A Zn atom (neighbours O at 1.93, 1.94 and 1.97 Å; nearest metal Ga at 2.95 Å; 2.34 Å from the defect) at an O vacancy (charge +1; the missing O was bonded to 2 Ga and 1 Zn; nearest metals Ga at 1.5 Å, Zn at 2.3 Å, Ga at 2.4 Å, Ga at 3.0 Å and Zn at 3.5 Å) in amorphous gallium-zinc oxide (5:1 Ga:Zn) was studied in LAK on r2SCAN geometries (remark: not checked against measurements; a learned potential made the glass; the isotropic part lacks core polarization; this form is never the stable one in HSE06), where its isotropic part of the ⁶⁷Zn hyperfine interaction equals 22.3 MHz, its ⁶⁷Zn hyperfine tensor eigenvalue closest to zero equals 18.4 MHz, its intermediate-magnitude principal value of the ⁶⁷Zn hyperfine tensor equals 20.4 MHz and its ⁶⁷Zn hyperfine principal value (largest in magnitude) equals 28.1 MHz.
Within DFT (r2SCAN), a Zn atom (neighbours O at 1.88, 1.95 and 2.03 Å; nearest metal Zn at 2.69 Å; 1.72 Å from the defect) with the most spin in its sphere at an O vacancy (charge +1; the missing O was bonded to 4 Zn; nearest metals Zn at 1.7 Å, Zn at 2.0 Å, Zn at 2.4 Å, Zn at 2.5 Å and Zn at 3.4 Å) in amorphous In-Zn oxide (In:Zn = 1:3) (remark: not checked against measurements; a learned potential made the glass; the isotropic part lacks core polarization; this form is never the stable one in HSE06) is found to have an isotropic part of the ⁶⁷Zn hyperfine interaction of 228 MHz, a ⁶⁷Zn hyperfine tensor eigenvalue closest to zero of 216 MHz, an intermediate-magnitude principal value of the ⁶⁷Zn hyperfine tensor of 220 MHz and a ⁶⁷Zn hyperfine principal value (largest in magnitude) of 248 MHz.
A Zn atom (neighbours O at 1.87, 1.88 and 1.91 Å; nearest metal Zn at 2.89 Å; 2.07 Å from the defect) at an O vacancy (charge +1; the missing O was bonded to 1 Ga and 2 Zn; nearest metals Ga at 1.9 Å, Zn at 2.1 Å, Zn at 2.5 Å, Zn at 3.2 Å and Ga at 3.3 Å) in amorphous In-Ga-Zn-O (In:Ga:Zn = 1:1:2) was studied in DFT (r2SCAN) (remark: not checked against measurements; a learned potential made the glass; the isotropic part lacks core polarization; this form is never the stable one in HSE06), where its isotropic part of the ⁶⁷Zn hyperfine interaction equals 25.4 MHz, its ⁶⁷Zn hyperfine tensor eigenvalue closest to zero equals 20.9 MHz, its intermediate-magnitude principal value of the ⁶⁷Zn hyperfine tensor equals 22.0 MHz and its ⁶⁷Zn hyperfine principal value (largest in magnitude) equals 33.4 MHz.
Within LAK on r2SCAN geometries, a Zn atom (neighbours O at 1.93, 1.94, 2.00 and 2.01 Å; nearest metal Zn at 2.95 Å; 4.66 Å from the defect) at an O vacancy (charge +1; the missing O was bonded to 1 Ga and 3 Zn; nearest metals Zn at 1.7 Å, Zn at 2.0 Å, Zn at 2.6 Å, Ga at 2.7 Å and Ga at 3.4 Å) in amorphous In-Ga-Zn-O (In:Ga:Zn = 1:3:6) (remark: not checked against measurements; a learned potential made the glass; the isotropic part lacks core polarization; this form is never the stable one in HSE06) is found to have an isotropic part of the ⁶⁷Zn hyperfine interaction of 6.8 MHz, a ⁶⁷Zn hyperfine tensor eigenvalue closest to zero of 6.3 MHz, an intermediate-magnitude principal value of the ⁶⁷Zn hyperfine tensor of 6.4 MHz and a ⁶⁷Zn hyperfine principal value (largest in magnitude) of 7.8 MHz.